{"compound": "cubic zirconium(IV) carbide", "space_group": "Fm-3m", "system": "vacancy-mediated Na diffusion, on the Zr sublattice, in a pair with one Zr vacancy", "method": "RPBE on r²SCAN geometries", "remark": "not checked against measurements; activation energies built on it missed their lab check", "3D migration barrier [eV]": 5.37, "peak energy of the highest impurity–vacancy exchange step, measured from the most strongly bound impurity–vacancy pair [eV]": 4.96}
{"compound": "hexagonal tantalum disilicide", "space_group": "P6222", "system": "vacancy-mediated Ca diffusion, on the Si sublattice, in a pair with one Si vacancy", "method": "PBEsol on r²SCAN geometries", "remark": "not checked against measurements; activation energies built on it missed their lab check", "migration barrier Em (∥ [001]) [eV]": 2.08, "upper-bound activation energy for migration in three dimensions [eV]": 2.31, "peak energy of the highest impurity–vacancy exchange step, measured from the most strongly bound impurity–vacancy pair [eV]": 1.89}